Calculated properties

Compound; System; Functional; Remark; Site-averaged aa component of the Sr Born effective charge tensor [e]; Average Born effective charge of Sr along the b axis [e]; Mean Born effective charge Z*_cc of Sr [e]; Site-averaged aa component of the Ba Born effective charge tensor [e]; Average Born effective charge of Ba along the b axis [e]; Mean Born effective charge Z*_cc of Ba [e]
a (111) superlattice of perovskite SrTiO3 and BaTiO3; 3 and 1 cation planes in turn, stress-free, space group Cm, pseudocubic axes a ≤ b ≤ c; PBEsol on r2SCAN+rVV10 geometries; not checked against measurements; 2.57; 2.57; 2.58; 2.75; 2.75; 2.75